C54 TiSi2(001) with 7.6 N atoms per nm², deposited at random and annealed, mean of 2 samples, 157 Å² surface cell, with a the shortest axis and c the longest by r²SCAN (remark: the bare face reconstructs in this cell) -> average Si–N bond length between deposited atoms and the substrate 1.73 Å, average Ti–N bond length between deposited atoms and the substrate 2.15 Å